DFT results

intermetallic SrPtAl2 (R-3m) / BEEF-vdW / density of electronic states g(E) within roughly 0.2 eV on either side of the Fermi level: 0.766 states/eV per atom / avg. Fermi velocity vF: 4.066 10⁵ m/s
fluorite-type NiSi2 / r²SCAN (remark: without LO-TO splitting) / highest-frequency Γ mode without LO–TO splitting: 333 cm^-1